C4H10 (P21/c) (at 3 GPa) was studied in vdW-DF-cx, where its theoretical band-gap energy equals 7.58 eV.
Within HSE06, YAlO3 (Pnma) is found to have a theoretical band-gap energy of 7.46 eV.
the copper zinc gallium oxide CuZnGaO3 (P3m1, #156) (keeping the CuZnAlO3 lattice) was studied in rev-vdW-DF2, where its theoretical band-gap energy equals 0.00 eV.
WRu4NiAl2 (R-3m) (+2.4% biaxial strain in the (10-10) plane) was studied in SOGGA, where its theoretical band-gap energy equals 0.00 eV.
InAgSeS (R3m, #160) was studied in HSEsol, where its theoretical band-gap energy equals 0.52 eV.
the iron cobalt silicide FeCoSi (Pnma, #62) (pressurized to 5 GPa) was studied in HISS, where its theoretical band-gap energy equals 0.00 eV.
Within mBEEF, NiAlPb (F-43m) is found to have a theoretical band-gap energy of 0.00 eV.
the sodium strontium beryllium fluoride Na2SrBe2F8 (R-3m, #166) was studied in HSE06, where its theoretical band-gap energy equals 9.34 eV.
the lead silicide Pb3Si13 (R3m, #160) was studied in HSE06, where its theoretical band-gap energy equals 0.00 eV.
Within LDA, the indium bismuth selenide In4BiSe3 (I4/mmm, #139) is found to have a theoretical band-gap energy of 0.00 eV.
Within MS0, ScTi4Ga5 (P4/mmm) is found to have a theoretical band-gap energy of 0.00 eV.
Within r2SCAN, an isolated sheet of titanium chloride TiCl3 is found to have a theoretical band-gap energy of 0.60 eV.
the magnesium copper scandium sulfide Mg2CuScS4 (Pmm2, #25) was studied in DD-RSH-CAM, where its theoretical band-gap energy equals 2.42 eV.
Within LDA, intermetallic WMnFeZn (F-43m, #216) is found to have a theoretical band-gap energy of 0.00 eV.
the indium yttrium sulfide InYS2 (Cmme, #67) was studied in HSE06, where its theoretical band-gap energy equals 0.00 eV.
As measured, Ga0.5In0.5P (alloy, F-43m) has a band gap of 1.9 eV (298 K, direct, disordered, lattice-matched to GaAs, spectroscopic ellipsometry). Within PBEsol, the indium gallium phosphide InGaP2 (P3m1, #156) is found to have a theoretical band-gap energy of 0.59 eV.